Simulation summary

Crystal	Symmetry	Method	Remark	ΔH_mix relative to HfNiSi (F4̄3m) and HfNiGe (F4̄3m) [meV atom⁻¹]
cubic Hf₄Ni₄SiGe₃	P4̄3m, cubic	DFT (r2SCAN)	doubtful: it includes the strain energy of another functional's geometry	-0.231